{"formula": "Y3CuAg2Sn3", "sg": "P-62m", "case": "constrained to the Y3CuAg2Al3 lattice", "xc": "LDA", "calculated bandgap energy [eV]": 0.00}
{"formula": "Sr3NiN3", "sg": "Cmcm", "xc": "LDA", "total magnetic moment per atom [Bohr magnetons per atom]": 0.00}
{"formula": "In5GaP5As", "sg": "P3m1", "xc": "vdW-DF-cx", "volume per atom [Å3/atom]": 25.7}
{"formula": "B2PAs", "sg": "I-42d", "case": "+1.6% [001] uniaxial strain, lateral dimensions fixed", "xc": "DD-RSH-CAM", "calculated bandgap energy [eV]": 1.83}